First-principles data

crystal, symmetry, functional, result
PbCd4Te5, "I4/mmm, tetragonal", r2SCAN, density 7.289 g/cm³; mean distance to the nearest neighbour 3.022 Å; lattice constant a 4.388 Å; lattice constant c 30.64 Å; mean distance from the Te site to its 6 nearest neighbours 3.090 Å
Ag7Zn3, "C2/m, monoclinic", r2SCAN, density 9.686 g/cm³; mean distance to the nearest neighbour 2.761 Å; lattice constant a 9.554 Å; lattice constant b 2.883 Å; lattice constant c 12.02 Å; β of the conventional cell 100.0 °
ZrNb2MoB4, "R-3m, rhombohedral", r2SCAN, density 6.946 g/cm³; mean distance to the nearest neighbour 2.298 Å; lattice constant a 3.274 Å; lattice constant c 32.16 Å; mean distance from the B site to its 6 nearest neighbours 2.318 Å
Y2GeBr2, "P-3m1, trigonal", rev-vdW-DF2, density 4.763 g/cm³; mean distance to the nearest neighbour 2.892 Å; lattice constant a 4.103 Å; lattice constant c 9.811 Å; mean distance from the Y site to its 6 nearest neighbours 2.901 Å